PET-MAD-S 1.6 (machine-learned potential) predicts that In2Al4N3Sb3 (P3m1) (remark: doubtful: it includes the strain energy of another functional's geometry) has a formation energy per atom of -0.32 eV/atom.